monoclinic (P21/c) HfO2 with La on 3.12% of the cation sites and P on 3.12% of the cation sites, stress-free, one quasi-random Hf30LaPO64 cell / r2SCAN+rVV10 / one third of the trace of the static dielectric tensor at fixed strain 18.0 / smallest eigenvalue of the static ε<sub>r</sub> tensor at zero strain change 15.2 / middle eigenvalue of the static dielectric tensor at fixed strain 18.4 / largest principal static relative permittivity ε^S 20.5
the reactant complex of the gas-phase protolysis Si(CH3)2(OH)2 + H2O → Si(CH3)(OH)3 + CH4, singlet / PBE0-D3(BJ)//ωB97X-D3(BJ) (remark: not checked against measurements) / enthalpy relative to the separated reactants at 298 K -26.9 kJ mol⁻¹
reaction SiH(OSiH<sub>3</sub>)(SiH<sub>3</sub>)-SiH<sub>3</sub> + NH<sub>2</sub>O⁻ (Si-Si cleavage, aqueous, Si native oxide cluster model), 3 further explicit waters, etchant at 1 mol/L, associative path / r2SCAN-D4/SMD//B3LYP-D4 (remark: this method missed its lab check) / Gibbs free energy of activation ΔG‡ at 25 °C for the greatest climb from the reactants or any previously reached minimum 53.4 kJ mol⁻¹ / log10 of the pseudo-first-order Eyring rate constant per bond in s⁻¹ at 25 °C and 1 mol/L etchant 3.4
short-circuited capacitor of tetragonal P4mm PbZr<sub>0.5</sub>Ti<sub>0.5</sub>O<sub>3</sub>(001) with TiC(001) electrodes, 16 cation planes thick, ending in (Zr,Ti)O2 below and PbO above, ordered alloy, rock-salt TiC strained to fit the film, abrupt single-domain model, polarized toward the top interface / LDA on r2SCAN+rVV10 geometries (remark: not checked against measurements; the electrode is strained by up to 7.7%; carriers spilled into the film in r2SCAN+rVV10, so barriers and fields reflect a pinned band edge, not the interface) / electric field across the film thickness (negative when opposing the polarisation) -3.0 MV/cm
alpha-quartz GeO<sub>2</sub> [P3<sub>1</sub>21, #152], substitutional Cd on the Ge site (CdGe), in the growth that favours it most, with chemical potentials relative to the elements of -1.98 eV for Cd and -3.08 eV for Ge / r2SCAN with HSE06 band edges (remark: not converged with the cell's size; an unsure finite-size correction; not checked against measurements) / defect formation energy ΔH<sub>D</sub>,q (q = +4, E<sub>F</sub> = E<sub>V</sub>) -0.37 eV
bulk GaN (P63mc) in which hafnium occupies 2.78% of the gallium positions (impurity density 1.2×10²¹ cm⁻³), periodic array of neutral dopants, at the undoped r2SCAN lattice, no spin-orbit coupling / TASK on r2SCAN geometries (remark: not checked against measurements) / Fermi level position above the CBM (pristine host, same electron density, compensating jellium) 1.334 eV
elementary step Al(CH<sub>3</sub>CH(CH<sub>2</sub>)CH<sub>3</sub>)3I(ads) → Al(CH<sub>3</sub>CH(CH<sub>2</sub>)CH<sub>3</sub>)3(ads) + I(ads) on η2-CuAl(001) with Al/Cu termination, axes ordered b < c < a / harmonic transition-state theory on optB88-vdW//rev-vdW-DF2 (remark: the same calculation in rev-vdW-DF2 missed its lab check on barriers) / log10 of the forward rate constant in s⁻¹ at 200 °C 11.2 / log10 of the forward rate constant in s⁻¹ at 300 °C 11.5 / log10 of the forward rate constant in s⁻¹ at 400 °C 11.7
VN [P-6m2], Au migration by the vacancy mechanism, on N's site, paired with a vacancy of N / optB86b-vdW on r2SCAN geometries (remark: the same calculation in r2SCAN missed its lab check; an upper bound) / Q at fixed vacancy concentration 2.46 eV
non-crystalline Ga-Zn oxide of metal composition Ga:Zn = 1:5, Zn atom (with a share of the trapped electrons; neighbours O at 1.99, 2.01 and 2.13 Å; nearest metal Zn at 2.48 Å; 1.72 Å from the defect) at an O vacancy holding one H (charge -1; as H on metal; the missing O was bonded to 4 Zn; nearest metals Zn at 1.6 Å, Zn at 1.7 Å, Zn at 1.7 Å, Zn at 2.2 Å and Zn at 3.5 Å) / HSE06 ΔSCF on r2SCAN geometries (remark: not checked against measurements; a learned potential made the glass; metals trap two of the electrons, and in HSE06 such forms are almost never as stable as charge +1; without the cell's charged background, about 0.2 eV higher per unit of positive charge) / Zn 2p binding energy relative to the average for zinc in the defect-free film 0.15 eV
amorphous indium gallium zinc oxide with an atomic ratio of In:Ga:Zn = 1:2:1, O atom (bonded to 3 Ga and 1 Zn; 3.04 Å from the defect) at interstitial H (charge +1; as a hydroxyl; nearest metals Ga at 2.4 Å, Ga at 2.4 Å, Zn at 2.6 Å, Zn at 2.7 Å and In at 2.8 Å) / HSE06 on r2SCAN geometries (remark: such values missed their lab check; a learned potential made the glass) / C_Q(¹⁷O) 3.60 MHz
a shorted capacitor of polar (Pca21) Hf0.5Zr0.5O2 (001) between RuAl(110) electrodes, 8 cation planes thick, ordered alloy, CsCl-type RuAl strained to fit the film, abrupt single-domain model, polarization counted from cubic fluorite, with 1/2 O added for each outermost cation at its top interface, polarized toward the top interface, planes counted from the interface that the polarization points away from / r2SCAN+rVV10 (remark: not checked against measurements) / layer-resolved density of states at E<sub>F</sub> for cation layer 1 0.063 per eV per cation / layer-resolved density of states at E<sub>F</sub> for cation layer 2 0.0032 per eV per cation / layer-resolved density of states at E<sub>F</sub> for cation layer 3 0.00023 per eV per cation / layer-resolved density of states at E<sub>F</sub> for cation layer 4 1.8e-05 per eV per cation / layer-resolved density of states at E<sub>F</sub> for cation layer 5 2.1e-05 per eV per cation / layer-resolved density of states at E<sub>F</sub> for cation layer 6 0.00029 per eV per cation
tetragonal P42/nmc ZrO<sub>2</sub>, clamped to the polar phase's (101) plane at -3% biaxial strain, in its own lowest orientation / HSE06 on r2SCAN+rVV10 geometries (remark: the same calculation in r2SCAN+rVV10 missed its lab check) / film energy relative to the polar orthorhombic phase (Pca2_1) film 20.2 meV per formula unit
cubic ZnS, Cu interstitial (Cu<sub>i</sub>) / DD-RSH-CAM (remark: a lower state may be missing; this method missed its lab check) / most positive stable charge 1 e / minimum stable charge state 0.00 e
zinc-blende SiGe [F-43m], Ni on Si's site, an ordered alloy, in its lowest form at each charge / HSE06 (remark: the spin is unsure; not checked against measurements) / hydrostatic strain-induced shift in formation energy for charge state q = -1 at ΔV/V = -1.5%, with E<sub>F</sub> at the valence band maximum -34 meV / hydrostatic strain-induced shift in formation energy for charge state q = -1 at ΔV/V = +1.5%, with E<sub>F</sub> at the valence band maximum 27 meV / strain-induced change in formation energy of the defect in charge state -1 with the Fermi level at the valence band maximum, most favourable orientation, (001) biaxial strain of -2% -324 meV / strain-induced change in formation energy of the defect in charge state -1 with the Fermi level at the valence band maximum, most favourable orientation, (001) biaxial strain of +2% -355 meV / ΔE<sub>form</sub> (-1% strain, uniaxial stress ∥ [110], q = -1, E<sub>F</sub> at VBM, most stable orientation) -135 meV / ΔE<sub>form</sub> (+1% strain, uniaxial stress ∥ [110], q = -1, E<sub>F</sub> at VBM, most stable orientation) -117 meV
ZB GaAs, missing As atom complexed with substitutional Cu on the Ga site (VAs–CuGa), charge -1 / r2SCAN (remark: such values missed their lab check, which had only other elements; one k-point can split like atoms by about 0.3 eV) / Ga 2p core-electron binding energy shift ΔCEBE referenced to defect-free bulk (initial-state model, mean of 2 atoms at a distance of 2.8 Å from the defect centre) 0.26 eV / Ga 2p E<sub>B</sub>(defective) − E<sub>B</sub>(pristine) in the initial-state picture for an atom 3.5 Å from the defect centre 0.49 eV / Ga 2p core-electron binding energy shift ΔCEBE referenced to defect-free bulk (initial-state model, mean of 4 atoms at a distance of 4.1 Å from the defect centre) -0.43 eV / Ga 2p E<sub>B</sub>(defective) − E<sub>B</sub>(pristine) in the initial-state picture for an atom 4.8 Å from the defect centre -0.35 eV / Ga 2p core-electron binding energy shift ΔCEBE referenced to defect-free bulk (initial-state model, mean of 2 atoms at a distance of 4.9 Å from the defect centre) -0.34 eV
gaseous BMe2(NMe2), name: (dimethylamino)dimethylborane / binary-encounter-Bethe (BEB) theory on G0W0 levels//ωB97X-D3(BJ) (remark: not checked against measurements) / ⟨σ<sub>ion</sub> v⟩ for Maxwellian electrons at kT_e = 2 eV 3.4e-16 m³/s / ⟨σ<sub>ion</sub> v⟩ for Maxwellian electrons at kT_e = 3 eV 2.9e-15 m³/s / ⟨σ<sub>ion</sub> v⟩ for Maxwellian electrons at kT_e = 5 eV 2.1e-14 m³/s / ⟨σ<sub>ion</sub> v⟩ for Maxwellian electrons at kT_e = 10 eV 1.1e-13 m³/s
breaking of the Zr-O bond in a cluster model of ZrO<sub>2</sub>, Zr(OH)<sub>3</sub>-OZr(OH)<sub>3</sub>, on reaction with OH⁻ in the aqueous phase, 4 further explicit waters, etchant at 1 mol/L, hydrolysis / PBE0-D3(BJ)/SMD//B3LYP-D4 (remark: this method missed its lab check; includes the metal's uptake of water; the metal may hold too few waters; forms with a further bridge, which can be much lower, were left out) / reactant-complex free energy at 25 °C, referenced to the free reactants -88.2 kJ mol⁻¹ / G(TS) − ΣG(isolated reactants) for Zr–O bond cleavage at 25 °C -51.4 kJ mol⁻¹ / ΔG<sub>PC</sub> relative to isolated reactants (T = 25 °C) -75.5 kJ mol⁻¹
6-atom Pd cluster on θ-TaN(0001) with a full layer of NH in the sites of the next N, lowest form found, unreacted with the surface / PBEsol (remark: the same calculation in r2SCAN+rVV10 missed its lab check; a larger cell may hold a lower, longer shape; rests on an intact structure that is metastable against reacting with the surface; an idealized termination) / fragmentation energy, N → 4 + 2 atoms, both fragments adsorbed 2.68 eV
interstitial H near the interface of SiO2 on relaxed Si0.25Ge0.75(001), 8.6 Å into the Si0.25Ge0.75 from interface 1, bonded to 1 Ge + 1 Si at charge +1, bonded to 1 Si at charge -1, Fermi level at the VBM of Si0.25Ge0.75, against H2 molecules / r2SCAN (remark: one site in one model; not checked against measurements) / formation energy (q = +1) 1.29 eV / formation energy (q = 0) 1.64 eV / formation energy (q = -1) 1.63 eV
the aqueous cleavage of the Si-O bond of Si(CH3)(OH)2-OSiH3 (a cluster model of a low-k organosilicate) by H3PO4, 6 further explicit waters, etchant at 1 mol/L, associative path / r2SCAN-D4/SMD//B3LYP-D4 (remark: this method missed its lab check) / Gibbs free energy of activation ΔG‡ at 25 °C for the greatest climb from the reactants or any previously reached minimum 68.4 kJ mol⁻¹ / log10 of the pseudo-first-order Eyring rate constant per bond in s⁻¹ at 25 °C and 1 mol/L etchant 0.8
breaking of the Si-N bond by F⁻(aq) in silicon nitride modeled as the cluster SiF<sub>3</sub>-N(SiH<sub>3</sub>)<sub>2</sub>, 1 further explicit water, etchant at 1 mol/L, associative path / ωB97M-V/SMD//B3LYP-D4 (remark: this method missed its lab check; the change with temperature is unreliable; with so few waters the barrier may be far off; ωB97M-V's Si-N barriers are far below those from measured etch rates) / Gibbs free energy of activation ΔG‡ at 80 °C for the greatest climb from the reactants or any previously reached minimum 75.6 kJ mol⁻¹ / log10 of the pseudo-first-order Eyring rate constant per bond in s⁻¹ at 80 °C and 1 mol/L etchant 1.7
N on Si's site near the interface of pseudomorphic Si0.75Ge0.25 on Si(001), 3.1 Å into the Si0.75Ge0.25 from interface 1 / HISS (remark: one site in one model; shallow levels aren't counted) / stable charge state at the VBM of Si<sub>0.75</sub>Ge<sub>0.25</sub> 1 e / stable charge state for the Fermi level at the Si<sub>0.75</sub>Ge<sub>0.25</sub> conduction band minimum -1 e
TiSi [Pnma, #62], vacancy-mediated K diffusion, on Si's site, paired with a vacancy of Si, axes b < c < a, rich limits set by the pure elements or spontaneous vacancies, ignoring other compounds / r2SCAN (remark: this method missed its lab check; an upper bound; diffusion in real samples may be far faster) / Q with thermal equilibrium vacancies (Ti-rich limit) 1.96 eV / Q with thermal equilibrium vacancies (Si-rich limit) 3.57 eV
a single Sn adatom at a close-packed step of Mo(110) / r2SCAN+rVV10 (remark: the slab's magnetism may be an artefact) / distance to the nearest Mo atom at the step's foot 2.81 Å / Bader charge at the step's foot -0.25 e / Hirshfeld local magnetic moment magnitude at the bottom of the step 0.00 μ_B
periclase (MgO), substitutional Re on the Mg site (ReMg), net spin 2 μB at charge +3 and 3 μB at charge +2 / DD-r2SCAN (remark: the carrier changes its orbital on the way; such barriers missed their lab check, and real ones can be far lower) / Marcus activation energy for hole capture by the defect in charge state +2 0.06 eV
H substituting for one Rh atom in the first layer of the Rh(100) surface, H sits at the side of the vacancy, whose formation is included / rev-vdW-DF2 (remark: this method missed its lab check on pure metals; metastable, as the impurity lies lower away from the site) / substitutional formation energy of H on the Rh site relative to ½ H<sub>2</sub>(g) and bulk Rh 0.56 eV / segregation energy relative to the equivalent site 3.7 Å below the surface (negative if this site is favored) -1.31 eV
hydroxyl-terminated α-Al<sub>2</sub>O<sub>3</sub>(0001) (15.3 μ-OH/nm²), band of the symmetric C-H stretch of CH3 bonded to Si (3 modes per cell) at the reacting site before the step O-SiMe3* + ZnEt2 → O-ZnEt* + SiMe3Et (earlier: SiMe3(NMe2) binds at O-H and loses NMe2 as HNMe2), 1.4 nm² cell / PBEsol / mean bond length ⟨r⟩ of the stretching bonds 1.105 Å
amorphous In-Ga-Zn oxide (In:Ga:Zn = 2:1:3), O atom (of a hydroxyl; neighbours In at 2.12 Å (which has 4 O), In at 2.32 Å (5 O), In at 2.60 Å (6 O); H at 0.973 Å; 0.97 Å from the defect) at interstitial H (charge +1; as a hydroxyl; nearest metals In at 2.5 Å, In at 2.7 Å, In at 2.8 Å, Zn at 2.9 Å and Zn at 3.1 Å) / r2SCAN (remark: not checked against measurements; a learned potential made the glass; without the cell's charged background, about 0.2 eV higher per unit of positive charge; with the core hole its sign may differ) / initial-state O 1s core-level shift (CLS) from the mean O binding energy in the defect-free film 1.29 eV / ΔE<sub>B</sub>(O 1s, initial state) with respect to the same site in the defect-free cell 1.48 eV
amorphous In-Ga-Zn oxide (In:Ga:Zn = 2:3:1), O atom (neighbours Ga at 1.82 Å (which has 4 O), Ga at 1.93 Å (5 O), In at 2.19 Å (5 O), Zn at 2.31 Å (5 O); 2.58 Å from the defect) at an O vacancy (charge +2; the missing O was bonded to 2 In, 1 Ga and 1 Zn; nearest metals In at 2.3 Å, Zn at 2.3 Å, In at 2.9 Å, Ga at 2.9 Å and Ga at 3.4 Å) / r2SCAN with half a core hole (remark: such values missed their lab check; a learned potential made the glass) / O K-edge XANES onset shift (same atom, with defect minus without) 0.00 eV / E<sub>centroid</sub>(with defect) − E<sub>centroid</sub>(without defect) for the same atom's O K-edge absorption 0.11 eV
N_O + H near the interface of amorphous Al<sub>2</sub>O<sub>3</sub> on amorphous InGaZnO<sub>4</sub>, 6.6 Å into the amorphous InGaZnO4 from interface 2 / HSE06 (remark: one site in one model; the passivant doesn't stay bonded at the defect) / net spin moment of the cell at charge +4 2 μ_B / highest Hirshfeld atomic spin density, on N, q = +4 1.05 μ_B
three-reactant thermal ALD of tungsten on the W(110) facet, with a W(CH<sub>3</sub>)<sub>6</sub> dose, then an O<sub>2</sub> dose, then a NH<sub>3</sub> dose, doses: 10 Pa for 2 s then 100 Pa for 10 s then 100 Pa for 10 s, with 5 s purges / a mean-field microkinetic model on r2SCAN+rVV10//rev-vdW-DF2 (worse than guessing on published processes) (remark: this model missed its lab check; the model has no sink for the precursor's carbon, so any that stays limits growth; saturation is unsure, as dense layers rebuild the surface; self-limited growth) / net W atom uptake per ALD cycle at 300 °C 2.2 atoms/nm² / net W atom uptake per ALD cycle at 400 °C 2.2 atoms/nm²
aqueous cleavage of the Si-C bond of Si(OH)2-CH2 in the ring Si(OH)2CH2(SiH2CH2) (a cluster model of SiC or SiCO) by HF, 3 further explicit waters, etchant at 1 mol/L, an alternative to the lowest path found, dissociative path / ωB97M-V/SMD//B3LYP-D4 (remark: this method missed its lab check; rough, as a constrained structure stands in for a saddle) / Gibbs free energy of activation ΔG‡ at 25 °C for the greatest climb from the reactants or any previously reached minimum 117.5 kJ mol⁻¹